Calculated properties

We ran transition-state theory with Eckart tunneling on ωB97M-V//ωB97X-D3(BJ) on the gas-phase ligand exchange Rh(hfac)(CO)2 + SiH2I2 → RhI(CO)2 + SiH2IOC(CF3)(CHC(CF3)(O)) (hfac: hexafluoroacetylacetonate) (remark: not checked against measurements) and found that its log10 of the rate constant in cm³ molecule⁻¹ s⁻¹ (100 °C, high-pressure limit) is -25.8, its log10 of the rate constant in cm³ molecule⁻¹ s⁻¹ (200 °C, high-pressure limit) is -23.8, its log10 of the rate constant in cm³ molecule⁻¹ s⁻¹ (300 °C, high-pressure limit) is -22.5 and its log10 of the rate constant in cm³ molecule⁻¹ s⁻¹ (400 °C, high-pressure limit) is -21.5.

We ran transition-state theory with Eckart tunneling on ωB97M-V//ωB97X-D3(BJ) on the gas-phase protolysis WO2Cl2 + CH3SH → WO2(CH3S)Cl + HCl (remark: this method missed its lab check on rates) and found that its log10 of the rate constant in cm³ molecule⁻¹ s⁻¹ (100 °C, high-pressure limit) is -22.9, its log10 of the rate constant in cm³ molecule⁻¹ s⁻¹ (200 °C, high-pressure limit) is -21.1, its log10 of the rate constant in cm³ molecule⁻¹ s⁻¹ (300 °C, high-pressure limit) is -19.9 and its log10 of the rate constant in cm³ molecule⁻¹ s⁻¹ (400 °C, high-pressure limit) is -19.1.

We ran transition-state theory with Eckart tunneling on r2SCAN-D4//ωB97X-D3(BJ) on the gas-phase protolysis Pt(CH3O)2F4 + CH3OH → Pt(CH3O)3F3 + HF (remark: the same calculation in ωB97M-V missed its lab check on rates; strong spin-orbit coupling is left out) and found that its log10 of the rate constant in cm³ molecule⁻¹ s⁻¹ (100 °C, high-pressure limit) is -24.8, its log10 of the rate constant in cm³ molecule⁻¹ s⁻¹ (200 °C, high-pressure limit) is -22.4, its log10 of the rate constant in cm³ molecule⁻¹ s⁻¹ (300 °C, high-pressure limit) is -20.8 and its log10 of the rate constant in cm³ molecule⁻¹ s⁻¹ (400 °C, high-pressure limit) is -19.7.

When the gas-phase protolysis Pt(CH3)2(cod) + HBr → Pt(CH3)(cod)Br + CH4 (cod: 1,5-cyclooctadiene) is calculated with transition-state theory with Eckart tunneling on PBE0-D3(BJ)//ωB97X-D3(BJ) (remark: the same calculation in ωB97M-V missed its lab check on rates), the log10 of the rate constant in cm³ molecule⁻¹ s⁻¹ (100 °C, high-pressure limit) is -16.0, the log10 of the rate constant in cm³ molecule⁻¹ s⁻¹ (200 °C, high-pressure limit) is -15.6, the log10 of the rate constant in cm³ molecule⁻¹ s⁻¹ (300 °C, high-pressure limit) is -15.3 and the log10 of the rate constant in cm³ molecule⁻¹ s⁻¹ (400 °C, high-pressure limit) is -15.1.

We ran transition-state theory with Eckart tunneling on r2SCAN-D4//ωB97X-D3(BJ) on the protolytic elimination of CH4 from Sn(CH3O)3(CH3) + CH3OH to form Sn(CH3O)4 in the gas phase (remark: the same calculation in ωB97M-V missed its lab check on rates) and found that its log10 of the rate constant in cm³ molecule⁻¹ s⁻¹ (100 °C, high-pressure limit) is -27.9, its log10 of the rate constant in cm³ molecule⁻¹ s⁻¹ (200 °C, high-pressure limit) is -25.2, its log10 of the rate constant in cm³ molecule⁻¹ s⁻¹ (300 °C, high-pressure limit) is -23.3 and its log10 of the rate constant in cm³ molecule⁻¹ s⁻¹ (400 °C, high-pressure limit) is -22.0.

We ran transition-state theory with Eckart tunneling on ωB97M-V//ωB97X-D3(BJ) on the protolytic elimination of HCl from Nb(OH)Cl4 + H2O to form Nb(OH)2Cl3 in the gas phase (remark: this method missed its lab check on rates) and found that its log10 of the rate constant in cm³ molecule⁻¹ s⁻¹ (100 °C, high-pressure limit) is -14.7, its log10 of the rate constant in cm³ molecule⁻¹ s⁻¹ (200 °C, high-pressure limit) is -14.5, its log10 of the rate constant in cm³ molecule⁻¹ s⁻¹ (300 °C, high-pressure limit) is -14.3 and its log10 of the rate constant in cm³ molecule⁻¹ s⁻¹ (400 °C, high-pressure limit) is -14.1.

We ran transition-state theory with Eckart tunneling on r2SCAN-D4//ωB97X-D3(BJ) on the gas-phase silylation TaH3Cp2 + SiH4 → TaH3(SiH3)Cp + CpH (remark: not checked against measurements) and found that its log10 of the rate constant in cm³ molecule⁻¹ s⁻¹ (100 °C, high-pressure limit) is -42.8, its log10 of the rate constant in cm³ molecule⁻¹ s⁻¹ (200 °C, high-pressure limit) is -35.0, its log10 of the rate constant in cm³ molecule⁻¹ s⁻¹ (300 °C, high-pressure limit) is -30.6 and its log10 of the rate constant in cm³ molecule⁻¹ s⁻¹ (400 °C, high-pressure limit) is -27.9.

We ran transition-state theory with Eckart tunneling on r2SCAN-D4//ωB97X-D3(BJ) (ωB97X-V for some structures) on the gas-phase addition MoO2(acac)2 + SiH4 → Mo(SiH3O)(acac)2(OH) (acac: acetylacetonate) (remark: not checked against measurements; needs a change of spin, so may be far slower; may be far slower at low pressure; a path in another spin may be far faster) and found that its log10 of the rate constant in cm³ molecule⁻¹ s⁻¹ (100 °C, singlet path, high-pressure limit) is -28.3, its log10 of the rate constant in cm³ molecule⁻¹ s⁻¹ (200 °C, singlet path, high-pressure limit) is -25.4, its log10 of the rate constant in cm³ molecule⁻¹ s⁻¹ (300 °C, singlet path, high-pressure limit) is -23.4 and its log10 of the rate constant in cm³ molecule⁻¹ s⁻¹ (400 °C, singlet path, high-pressure limit) is -21.9.

We ran transition-state theory with Eckart tunneling on CCSD(T)//ωB97X-D3(BJ) on the homogeneous gas-phase silylation step CuI + Si2Cl6 → Cu(SiCl3) + SiCl3I (remark: not checked against measurements; its basis overbinds saddles with such heavy atoms, so the barrier is probably too low) and found that its log10 of the rate constant in cm³ molecule⁻¹ s⁻¹ (100 °C, high-pressure limit) is -14.9, its log10 of the rate constant in cm³ molecule⁻¹ s⁻¹ (200 °C, high-pressure limit) is -14.9, its log10 of the rate constant in cm³ molecule⁻¹ s⁻¹ (300 °C, high-pressure limit) is -14.8 and its log10 of the rate constant in cm³ molecule⁻¹ s⁻¹ (400 °C, high-pressure limit) is -14.7.

When the protolytic elimination of CH4 from AlH(CH3)Cl + H2 to form AlH2Cl in the gas phase is calculated with transition-state theory with Eckart tunneling on ωB97M-V//ωB97X-D3(BJ) (remark: this method missed its lab check on rates), the log10 of the rate constant in cm³ molecule⁻¹ s⁻¹ (100 °C, high-pressure limit) is -29.6, the log10 of the rate constant in cm³ molecule⁻¹ s⁻¹ (200 °C, high-pressure limit) is -26.1, the log10 of the rate constant in cm³ molecule⁻¹ s⁻¹ (300 °C, high-pressure limit) is -23.7 and the log10 of the rate constant in cm³ molecule⁻¹ s⁻¹ (400 °C, high-pressure limit) is -22.0.

When the gas-phase abstraction Cu(P(CH3)3)(acac) + NH2 → Cu(P(CH2)(CH3)2)(acac) + NH3 (acac: acetylacetonate) is calculated with transition-state theory with Eckart tunneling on PBE0-D3(BJ)//ωB97X-D3(BJ) (remark: not checked against measurements; overstated, as the saddle lies below the reactants), the log10 of the rate constant in cm³ molecule⁻¹ s⁻¹ (100 °C, high-pressure limit) is -10.0, the log10 of the rate constant in cm³ molecule⁻¹ s⁻¹ (200 °C, high-pressure limit) is -10.9, the log10 of the rate constant in cm³ molecule⁻¹ s⁻¹ (300 °C, high-pressure limit) is -11.5 and the log10 of the rate constant in cm³ molecule⁻¹ s⁻¹ (400 °C, high-pressure limit) is -11.9.

When the vapor-phase ligand metathesis of RuH(O)F3 with BH3 giving RuH2(O)F2 and BH2F is calculated with transition-state theory with Eckart tunneling on PBE0-D3(BJ)//ωB97X-D3(BJ) (remark: not checked against measurements; a species has a lower, rearranged form; overstated, as the saddle lies below the reactants), the log10 of the rate constant in cm³ molecule⁻¹ s⁻¹ (100 °C, high-pressure limit) is -11.5, the log10 of the rate constant in cm³ molecule⁻¹ s⁻¹ (200 °C, high-pressure limit) is -11.7, the log10 of the rate constant in cm³ molecule⁻¹ s⁻¹ (300 °C, high-pressure limit) is -11.8 and the log10 of the rate constant in cm³ molecule⁻¹ s⁻¹ (400 °C, high-pressure limit) is -11.9.

When the vapor-phase ligand metathesis of TiHBr3 with SiH4 giving TiH2Br2 and SiH3Br is calculated with transition-state theory with Eckart tunneling on PBE0-D3(BJ)//ωB97X-D3(BJ) (remark: not checked against measurements), the log10 of the rate constant in cm³ molecule⁻¹ s⁻¹ (100 °C, high-pressure limit) is -24.8, the log10 of the rate constant in cm³ molecule⁻¹ s⁻¹ (200 °C, high-pressure limit) is -22.1, the log10 of the rate constant in cm³ molecule⁻¹ s⁻¹ (300 °C, high-pressure limit) is -20.4 and the log10 of the rate constant in cm³ molecule⁻¹ s⁻¹ (400 °C, high-pressure limit) is -19.3.

When the gas-phase protolysis Pt(CH3)2(CO)2 + HBr → Pt(CH3)Br(CO)2 + CH4 is calculated with transition-state theory with Eckart tunneling on ωB97M-V//ωB97X-D3(BJ) (remark: this method missed its lab check on rates), the log10 of the rate constant in cm³ molecule⁻¹ s⁻¹ (100 °C, high-pressure limit) is -23.4, the log10 of the rate constant in cm³ molecule⁻¹ s⁻¹ (200 °C, high-pressure limit) is -21.3, the log10 of the rate constant in cm³ molecule⁻¹ s⁻¹ (300 °C, high-pressure limit) is -19.9 and the log10 of the rate constant in cm³ molecule⁻¹ s⁻¹ (400 °C, high-pressure limit) is -18.9.

We ran transition-state theory with Eckart tunneling on r2SCAN-D4//ωB97X-D3(BJ) on the gas-phase protolysis MoH2(EtCp)2 + N2H4 → MoH(NH2NH)(EtCp)2 + H2 (remark: the same calculation in ωB97M-V missed its lab check on rates) and found that its log10 of the rate constant in cm³ molecule⁻¹ s⁻¹ (100 °C, high-pressure limit) is -46.9, its log10 of the rate constant in cm³ molecule⁻¹ s⁻¹ (200 °C, high-pressure limit) is -40.1, its log10 of the rate constant in cm³ molecule⁻¹ s⁻¹ (300 °C, high-pressure limit) is -35.7 and its log10 of the rate constant in cm³ molecule⁻¹ s⁻¹ (400 °C, high-pressure limit) is -32.6.

We ran transition-state theory with Eckart tunneling on r2SCAN-D4//ωB97X-D3(BJ) on the gas-phase oxidative addition MoHCp(CO)2 + CH3OH → MoH2(CH3O)Cp(CO)2 (remark: the same calculation in ωB97M-V missed its lab check on rates; may be far slower at low pressure) and found that its log10 of the rate constant in cm³ molecule⁻¹ s⁻¹ (100 °C, high-pressure limit) is -13.9, its log10 of the rate constant in cm³ molecule⁻¹ s⁻¹ (200 °C, high-pressure limit) is -14.1, its log10 of the rate constant in cm³ molecule⁻¹ s⁻¹ (300 °C, high-pressure limit) is -14.1 and its log10 of the rate constant in cm³ molecule⁻¹ s⁻¹ (400 °C, high-pressure limit) is -14.2.

We ran transition-state theory with Eckart tunneling on r2SCAN-D4//ωB97X-D3(BJ) on the protolytic elimination of HCl from Nb(CH3)3Cl2 + N2H4 to form Nb(NH2NH)(CH3)3Cl in the gas phase (remark: the same calculation in ωB97M-V missed its lab check on rates; a lower saddle may exist; a far lower saddle may exist; another path may be far faster) and found that its log10 of the rate constant in cm³ molecule⁻¹ s⁻¹ (100 °C, high-pressure limit) is -17.9, its log10 of the rate constant in cm³ molecule⁻¹ s⁻¹ (200 °C, high-pressure limit) is -17.2, its log10 of the rate constant in cm³ molecule⁻¹ s⁻¹ (300 °C, high-pressure limit) is -16.7 and its log10 of the rate constant in cm³ molecule⁻¹ s⁻¹ (400 °C, high-pressure limit) is -16.3.

We ran transition-state theory with Eckart tunneling on ωB97M-V//ωB97X-D3(BJ) on the gas-phase abstraction B(CH3)3 + CH3 → B(CH2)(CH3)2 + CH4 and found that its log10 of the rate constant in cm³ molecule⁻¹ s⁻¹ (100 °C, high-pressure limit) is -17.9, its log10 of the rate constant in cm³ molecule⁻¹ s⁻¹ (200 °C, high-pressure limit) is -16.9, its log10 of the rate constant in cm³ molecule⁻¹ s⁻¹ (300 °C, high-pressure limit) is -16.1 and its log10 of the rate constant in cm³ molecule⁻¹ s⁻¹ (400 °C, high-pressure limit) is -15.6.

We ran transition-state theory with Eckart tunneling on PBE0-D3(BJ)//ωB97X-D3(BJ) on the protolytic elimination of CH4 from Si(CH3)(OH)3 + H2O to form Si(OH)4 in the gas phase (remark: the same calculation in ωB97M-V missed its lab check on rates) and found that its log10 of the rate constant in cm³ molecule⁻¹ s⁻¹ (100 °C, high-pressure limit) is -35.7, its log10 of the rate constant in cm³ molecule⁻¹ s⁻¹ (200 °C, high-pressure limit) is -31.4, its log10 of the rate constant in cm³ molecule⁻¹ s⁻¹ (300 °C, high-pressure limit) is -28.6 and its log10 of the rate constant in cm³ molecule⁻¹ s⁻¹ (400 °C, high-pressure limit) is -26.5.

When the gas-phase ligand exchange Ti(CH3CH(CH3)O)4 + SiH2Cl2 → Ti(CH3CH(CH3)O)3Cl + SiH2ClOCH(CH3)2 is calculated with transition-state theory with Eckart tunneling on r2SCAN-D4//ωB97X-D3(BJ) (remark: not checked against measurements; overstated, as the saddle lies below the reactants), the log10 of the rate constant in cm³ molecule⁻¹ s⁻¹ (100 °C, high-pressure limit) is -17.1, the log10 of the rate constant in cm³ molecule⁻¹ s⁻¹ (200 °C, high-pressure limit) is -17.0, the log10 of the rate constant in cm³ molecule⁻¹ s⁻¹ (300 °C, high-pressure limit) is -16.8 and the log10 of the rate constant in cm³ molecule⁻¹ s⁻¹ (400 °C, high-pressure limit) is -16.7.

When the gas-phase protolysis W(OH)Cl5 + H2O → W(OH)2Cl4 + HCl is calculated with transition-state theory with Eckart tunneling on PW6B95-D3(BJ)//ωB97X-D3(BJ) (remark: the same calculation in ωB97M-V missed its lab check on rates), the log10 of the rate constant in cm³ molecule⁻¹ s⁻¹ (100 °C, high-pressure limit) is -24.0, the log10 of the rate constant in cm³ molecule⁻¹ s⁻¹ (200 °C, high-pressure limit) is -21.9, the log10 of the rate constant in cm³ molecule⁻¹ s⁻¹ (300 °C, high-pressure limit) is -20.5 and the log10 of the rate constant in cm³ molecule⁻¹ s⁻¹ (400 °C, high-pressure limit) is -19.5.

When the protolytic elimination of CH4 from Ga(CH3)2(OH) + H2O to form Ga(CH3)(OH)2 in the gas phase is calculated with transition-state theory with Eckart tunneling on r2SCAN-D4//ωB97X-D3(BJ) (remark: the same calculation in ωB97M-V missed its lab check on rates), the log10 of the rate constant in cm³ molecule⁻¹ s⁻¹ (100 °C, high-pressure limit) is -18.6, the log10 of the rate constant in cm³ molecule⁻¹ s⁻¹ (200 °C, high-pressure limit) is -17.6, the log10 of the rate constant in cm³ molecule⁻¹ s⁻¹ (300 °C, high-pressure limit) is -16.9 and the log10 of the rate constant in cm³ molecule⁻¹ s⁻¹ (400 °C, high-pressure limit) is -16.3.

When the gas-phase ligand exchange Ir(CH2CHCHCH2)Cp + Al(CH3)3 → Ir(CH2CHCHCH2)(CH3) + Al(CH3)2Cp is calculated with transition-state theory with Eckart tunneling on PBE0-D3(BJ)//ωB97X-D3(BJ) (remark: not checked against measurements; in ωB97M-V at 300 °C it's limited by the products' separation, so only an upper bound), the log10 of the rate constant in cm³ molecule⁻¹ s⁻¹ (100 °C, high-pressure limit) is -32.8, the log10 of the rate constant in cm³ molecule⁻¹ s⁻¹ (200 °C, high-pressure limit) is -27.6, the log10 of the rate constant in cm³ molecule⁻¹ s⁻¹ (300 °C, high-pressure limit) is -24.2 and the log10 of the rate constant in cm³ molecule⁻¹ s⁻¹ (400 °C, high-pressure limit) is -22.3.

When the gas-phase oxidative addition Ir(CH2CHCH2)(CO)2 + H2O → IrH(CH2CHCH2)(OH)(CO)2 is calculated with transition-state theory with Eckart tunneling on CCSD(T)//ωB97X-D3(BJ) (remark: the same calculation in ωB97M-V missed its lab check on rates; may be far slower at low pressure; its basis overbinds saddles with such heavy atoms, so the barrier is probably too low), the log10 of the rate constant in cm³ molecule⁻¹ s⁻¹ (100 °C, high-pressure limit) is -33.5, the log10 of the rate constant in cm³ molecule⁻¹ s⁻¹ (200 °C, high-pressure limit) is -29.4, the log10 of the rate constant in cm³ molecule⁻¹ s⁻¹ (300 °C, high-pressure limit) is -26.6 and the log10 of the rate constant in cm³ molecule⁻¹ s⁻¹ (400 °C, high-pressure limit) is -24.6.

When the gas-phase oxidative addition Pt(acac)2 + CH3CH2I → Pt(C2H5)(acac)2I (acac: acetylacetonate) is calculated with transition-state theory with Eckart tunneling on PBE0-D3(BJ)//ωB97X-D3(BJ) (remark: the same calculation in ωB97M-V missed its lab check on rates; may be far slower at low pressure; backside and radical paths weren't searched), the log10 of the rate constant in cm³ molecule⁻¹ s⁻¹ (100 °C, high-pressure limit) is -38.5, the log10 of the rate constant in cm³ molecule⁻¹ s⁻¹ (200 °C, high-pressure limit) is -33.4, the log10 of the rate constant in cm³ molecule⁻¹ s⁻¹ (300 °C, high-pressure limit) is -30.0 and the log10 of the rate constant in cm³ molecule⁻¹ s⁻¹ (400 °C, high-pressure limit) is -27.7.

When the gas-phase ligand exchange Mo(N(CH3)2)4 + Si2H6 → MoH(N(CH3)2)3 + CH3N(CH3)SiH2SiH3 is calculated with transition-state theory with Eckart tunneling on ωB97M-V//ωB97X-D3(BJ) (remark: not checked against measurements; needs a change of spin, so may be far slower), the log10 of the rate constant in cm³ molecule⁻¹ s⁻¹ (100 °C, singlet path, high-pressure limit) is -18.7, the log10 of the rate constant in cm³ molecule⁻¹ s⁻¹ (200 °C, singlet path, high-pressure limit) is -18.0, the log10 of the rate constant in cm³ molecule⁻¹ s⁻¹ (300 °C, singlet path, high-pressure limit) is -17.5 and the log10 of the rate constant in cm³ molecule⁻¹ s⁻¹ (400 °C, singlet path, high-pressure limit) is -17.1.

When the protonolysis reaction ZrCl4 + CH3CH(CH3)OH → Zr(CH3CH(CH3)O)Cl3 + HCl in the gas phase is calculated with transition-state theory with Eckart tunneling on PBE0-D3(BJ)//ωB97X-D3(BJ) (remark: the same calculation in ωB97M-V missed its lab check on rates), the log10 of the rate constant in cm³ molecule⁻¹ s⁻¹ (100 °C, high-pressure limit) is -13.7, the log10 of the rate constant in cm³ molecule⁻¹ s⁻¹ (200 °C, high-pressure limit) is -13.9, the log10 of the rate constant in cm³ molecule⁻¹ s⁻¹ (300 °C, high-pressure limit) is -14.0 and the log10 of the rate constant in cm³ molecule⁻¹ s⁻¹ (400 °C, high-pressure limit) is -14.1.

We ran transition-state theory with Eckart tunneling on PW6B95-D3(BJ)//ωB97X-D3(BJ) on the vapor-phase ligand metathesis of SiCl2(CH3)2 with Al(CH3)3 giving SiCl(CH3)3 and Al(CH3)2Cl (remark: not checked against measurements) and found that its log10 of the rate constant in cm³ molecule⁻¹ s⁻¹ (100 °C, high-pressure limit) is -27.3, its log10 of the rate constant in cm³ molecule⁻¹ s⁻¹ (200 °C, high-pressure limit) is -24.8, its log10 of the rate constant in cm³ molecule⁻¹ s⁻¹ (300 °C, high-pressure limit) is -23.2 and its log10 of the rate constant in cm³ molecule⁻¹ s⁻¹ (400 °C, high-pressure limit) is -22.0.

We ran transition-state theory with Eckart tunneling on r2SCAN-D4//ωB97X-D3(BJ) on the gas-phase protolysis Pt(CH3)3Cp + PH3 → Pt(CH3)2(PH2)Cp + CH4 (remark: the same calculation in ωB97M-V missed its lab check on rates) and found that its log10 of the rate constant in cm³ molecule⁻¹ s⁻¹ (100 °C, high-pressure limit) is -33.9, its log10 of the rate constant in cm³ molecule⁻¹ s⁻¹ (200 °C, high-pressure limit) is -29.7, its log10 of the rate constant in cm³ molecule⁻¹ s⁻¹ (300 °C, high-pressure limit) is -26.9 and its log10 of the rate constant in cm³ molecule⁻¹ s⁻¹ (400 °C, high-pressure limit) is -24.9.

We ran transition-state theory with Eckart tunneling on PBE0-D3(BJ)//ωB97X-D3(BJ) on the vapor-phase ligand metathesis of HfCl4 with In(CH3)3 giving Hf(CH3)Cl3 and In(CH3)2Cl (remark: not checked against measurements; overstated, as the saddle lies below the reactants) and found that its log10 of the rate constant in cm³ molecule⁻¹ s⁻¹ (100 °C, high-pressure limit) is -13.1, its log10 of the rate constant in cm³ molecule⁻¹ s⁻¹ (200 °C, high-pressure limit) is -13.5, its log10 of the rate constant in cm³ molecule⁻¹ s⁻¹ (300 °C, high-pressure limit) is -13.7 and its log10 of the rate constant in cm³ molecule⁻¹ s⁻¹ (400 °C, high-pressure limit) is -13.9.

When the gas-phase reaction Ru(C2H5)Cp(CO)2 + Si(CH3)(OSiH3)3 → Ru(C2H5)(CH3)(CO)2 + Si(OSiH3)3(cyclo[CHCHCHCHCH]) (second reactant: a molecular model of a methyl; surface modeled: a low-k organosilicate) is calculated with transition-state theory with Eckart tunneling on PBE0-D3(BJ)//ωB97X-D3(BJ) (remark: not checked against measurements; another of the model's groups binds in the highest saddle, which may lie too low; part of the path wasn't followed, so the barrier may be higher), the log10 of the rate constant in cm³ molecule⁻¹ s⁻¹ (100 °C, high-pressure limit) is -53.9, the log10 of the rate constant in cm³ molecule⁻¹ s⁻¹ (200 °C, high-pressure limit) is -46.2, the log10 of the rate constant in cm³ molecule⁻¹ s⁻¹ (300 °C, high-pressure limit) is -41.1 and the log10 of the rate constant in cm³ molecule⁻¹ s⁻¹ (400 °C, high-pressure limit) is -37.5.

When the bimolecular gas-phase abstraction step CF3 + GeH4 → CHF3 + GeH3 is calculated with transition-state theory with Eckart tunneling on PW6B95-D3(BJ)//ωB97X-D3(BJ), the log10 of the rate constant in cm³ molecule⁻¹ s⁻¹ (100 °C, high-pressure limit) is -13.2, the log10 of the rate constant in cm³ molecule⁻¹ s⁻¹ (200 °C, high-pressure limit) is -13.0, the log10 of the rate constant in cm³ molecule⁻¹ s⁻¹ (300 °C, high-pressure limit) is -12.8 and the log10 of the rate constant in cm³ molecule⁻¹ s⁻¹ (400 °C, high-pressure limit) is -12.6.